| Compound | Symmetry | System | Method | Eb (lowest direct exciton) [eV] | Energy of the lowest optically active exciton [eV] | Refractive index n at 589 nm with electron-hole interaction |
|---|---|---|---|---|---|---|
| Si2SO3 | No. 1 | P1 configuration, 42% heteroatomic pairs | G0W0+BSE | 1.543 | 6.170 | 1.680 |